Computed values

At the r2SCAN+U level, manganese oxide (Mn3O5) (P-1) shows a DOS(E_F) of 0.24 per eV per atom.
At the DFT-r2SCAN level, scandium cobalt silicide (ScCoSi) (Pnma) shows a nearest-neighbour bond length d(Co–Si) of 2.32 Å and a nearest-neighbour bond length d(Sc–Co) of 2.68 Å.
At the r2SCAN+U+rVV10 level, cobalt manganese oxide (Co2MnO6) (Cmce) shows an absolute value of the nuclear quadrupole coupling constant of manganese of 19.5 MHz and a highest NQR transition frequency for Mn of 5.85 MHz.
At the DFT-r2SCAN level, ZrMn2CP (Cmcm) shows a worst-axis ρ_0λ of 39.9 ×10⁻¹⁶ Ω m².
At the r2SCAN+rVV10 level, Sr4GaBi4 intermetallic (P42/nmc) shows an absolute value of the nuclear quadrupole coupling constant of gallium of 2.22 MHz, a highest NQR transition frequency for Ga of 1.11 MHz, an EFG V_zz (Bi) of 54.7 ×10²¹ V/m², a η_Q(Bi) of 0.09, an absolute value of the nuclear quadrupole coupling constant of bismuth of 558 MHz and a highest NQR transition frequency for Bi of 92.9 MHz.
At the r2SCAN + spin-orbit coupling level, lithium lead platinum oxide (Li4PbPtO6) (C2) shows a r2SCAN+SOC band gap of 1.96 eV.
At the r2SCAN shifted to the HSE06 gap level, calcium zinc phosphide (Ca2Zn2P3) (C2/m) shows a calculated blueshift of the absorption onset from the bandgap of 0.71 eV, an energy at which direct absorption first reaches 10 per micrometre of 2.42 eV, an optical absorption coefficient for vertical transitions at a wavelength of 589 nm of 5.6 per μm and a maximum theoretical PV efficiency for a 0.5-micrometer-thick absorber (direct absorption only) of 18.6 %.
According to DFT-r2SCAN, ZrTi2Nb intermetallic (P4/mmm) has a worst-axis ρ_0λ of 18.2 ×10⁻¹⁶ Ω m².
According to DFT-r2SCAN, SrCuGaAl (R3m) has a calculated electronic band gap of 0.0 eV.
According to DFT-r2SCAN, palladium oxide (Pd2O3) (Cmmm) has a Pd 4d electron count per atom (filled states) of 8.2, a barycentre of the filled part of the Pd 4d band referenced to the Fermi energy of -3.46 eV, an O 2p electron count per atom (filled states) of 4.8 and a barycentre of the filled part of the O 2p band referenced to the Fermi energy of -4.64 eV.
At the DFT-r2SCAN level, lanthanum indium silicide (La6InSi2) (Immm) shows a shear modulus of 20.8 GPa, a Young's modulus of elasticity of 53.6 GPa, a Poisson's ratio σ of 0.29, a crystallographic density D_x of 5.88 g cm⁻³, a B of 41.6 GPa and an elastic anisotropy index Aᵁ of 0.18.
According to r2SCAN+U, LiMnPO4 (Cmcm) has a DOS effective mass m_d* of the conduction band of 0.52 m0, an effective DOS N_c (T = 300 K) of 9.5e+18 cm^-3, a separation between the lowest conduction band and the next one of the same spin of 0.65 eV, an effective mass of holes of 5.2 m0, a hole density-of-states effective mass of 9.7 m0 and an effective density of states at the valence band edge at room temperature of 7.6e+20 cm^-3.
At the DFT-HSE06 level, ZnFeF5 (P21/c) shows a calculated electronic band gap of 4.8 eV.
At the DFT-r2SCAN level, barium platinum silicide (BaPt5Si3) (Cmcm) shows a mean atomic volume of 18 A^3/atom.
At the r2SCAN+rVV10 level, β-TeO2 shows a Te 5s electron count per atom (filled states) of 1.4, a VBM-referenced center of mass of the occupied Te 5s partial DOS of -8.45 eV, a Te 5p electron count per atom (filled states) of 1.9, a VBM-referenced center of mass of the occupied Te 5p partial DOS of -4.66 eV, an O 2p electron count per atom (filled states) of 5.0 and a VBM-referenced center of mass of the occupied O 2p partial DOS of -3.18 eV.
According to DFT-r2SCAN, Y3Pd4Sn4 intermetallic (Immm) has an enthalpy of formation of -0.8 eV/atom.